When bis(ethylcyclopentadienyl)ruthenium adsorbed on a full inhibitor layer of octylphosphonic acid (bound by OctPO3H2 + OH* → PC8H18O3* + H2O; 4.1 per nm²), less one molecule per cell, on amorphous SiO2 surface bearing 4.1 OH groups per nm² (1.45 nm² supercell) is calculated with transition-state theory on HSE06-D3(BJ)//r2SCAN+rVV10 (remark: not checked against measurements; one patch of a glass that a learned potential made; the reference layer relaxed to a lower form; the slab has a lower form; with estimated vibrations), the Arrhenius desorption activation energy of the intact molecule at 250 °C is 0.61 eV, the log10(k_des/s⁻¹) for molecular desorption at 150 °C is 10.9 and the log10(k_des/s⁻¹) for molecular desorption at 250 °C is 12.4.